Simulation summary

Crystal	Symmetry	System	Theory	Result
TaSe2	C2/m	-	rVV10	mean density of states in a window of roughly ±0.4 eV centred on E<sub>F</sub> 0.433 states/eV per atom; G<sub>Hill</sub> 27.10 GPa; Hill Young's modulus E<sub>H</sub> 67.46 GPa; isotropic Poisson ratio (VRH) 0.245
A15 Mo3Si	Pm-3n	V substituting for Si, 1 in 8	r²SCAN	mean density of states in a window of roughly ±0.4 eV centred on E<sub>F</sub> 0.546 states/eV per atom
SbRh3	Pm-3m	-	r²SCAN	mean density of states in a window of roughly ±0.4 eV centred on E<sub>F</sub> 0.648 states/eV per atom
TiNi4Au	F-43m	neutral Au vacancy, 24-atom cell	r²SCAN+rVV10	mean density of states in a window of roughly ±0.4 eV centred on E<sub>F</sub> 0.786 states/eV per atom
hexagonal Zr<sub>4</sub>GaC<sub>2</sub>P	P-6m2	Sn-on-Ga substitution, 1 of 4 replaced	r²SCAN	mean density of states in a window of roughly ±0.4 eV centred on E<sub>F</sub> 0.336 states/eV per atom
tetragonal MoPt<sub>6</sub>Pd	P4/mmm	neutral Pd-on-Mo antisite, supercell size: 32 atoms	r²SCAN	mean density of states in a window of roughly ±0.4 eV centred on E<sub>F</sub> 1.029 states/eV per atom
Ni3Sn-type Ti<sub>3</sub>In	-	Cu-on-In substitution, doped with 16.7% copper	HSE12s	mean density of states in a window of roughly ±0.4 eV centred on E<sub>F</sub> 0.865 states/eV per atom
Pt2ZnGa2	P-3m1	Ag substituting for Zn, 1 in 6	WC	mean density of states in a window of roughly ±0.4 eV centred on E<sub>F</sub> 0.321 states/eV per atom
monoclinic BaAu<sub>11</sub>Zn	C2/m	-	r²SCAN	mean density of states in a window of roughly ±0.4 eV centred on E<sub>F</sub> 0.265 states/eV per atom
orthorhombic ordered W<sub>0.25</sub>Mo<sub>0.75</sub>C	Pmn2<sub>1</sub>	-	r²SCAN+SOC	mean density of states in a window of roughly ±0.4 eV centred on E<sub>F</sub> 0.198 states/eV per atom
hexagonal BaMgCu<sub>2</sub>	P6<sub>3</sub>/mmc	Mn-on-Cu substitution, 1 of 16 replaced	HSE	mean density of states in a window of roughly ±0.4 eV centred on E<sub>F</sub> 0.459 states/eV per atom; electron spin polarization in an energy window around E<sub>F</sub> -3.23 %; maximum spin magnetic moment on a single atom 4.605 Bohr magnetons
monoclinic In<sub>3</sub>N<sub>2</sub>As	Cm	-	rMS-RPBEl	mean density of states in a window of roughly ±0.4 eV centred on E<sub>F</sub> 0.075 states/eV per atom